DFT results

crystal & case & theory & remark & segregation energy relative to a substitutional site in bulk Rh (negative = favorable segregation) [eV] \\
\hline
Ni at the Rh Σ11 (113) symmetric tilt GB with [1-10] tilt axis (fcc) & replacing rhodium 1.3 Å from the grain-boundary plane, one solute atom for every 0.84 nm² & r2SCAN & this method missed its lab check & -0.08 \\